Q: What does HSE06-D3(BJ)//r²SCAN+rVV10 with a CCSD(T) cluster correction give for the reaction N-SiH2(NHtBu)* + H → N-SiH2* + tBuNH2 (ligand's removal by a hydrogen atom; following N-H* + SiH2(NHtBu)2 → N-SiH2(NHtBu)* + tBuNH2; the grafted Si is bonded to one NH of the surface) on (0001) surface of β-Si3N4 covered with NH2 (6.0 nm⁻²) and NH (6.0 nm⁻²) (1.50 nm² surface cell) (remark: not checked against measurements; no other adsorption site was searched)?
A: The initial-state adsorption energy ΔE_ads (negative if energetically favourable) is 0.03 eV.

Q: What does HSE06-D3(BJ)//r²SCAN+rVV10 give for the etch step (*O)3Si(OH) + HF(g) → (*O)2SiF(OH) + *OH (HF breaking the Si-O back bond, with a neighbouring group of the surface as the proton's relay) on amorphous SiO2 with 1.4 × 10¹⁴ free OH groups/cm² (four-coordinate Si site, Si-O = 1.62/1.64/1.64/1.66 Å in the initial state, 1.64 Å bond dissociates, 1.45 nm² periodic cell) (remark: not checked against measurements; one patch of a glass that a learned potential made; one site of one small amorphous model; the surface is metastable, as it has a lower form)?
A: The binding energy of the reactant to the surface (negative if bound) is -0.58 eV and the energy change on forming the product from the separated reactants at the most favourable site identified is -2.21 eV.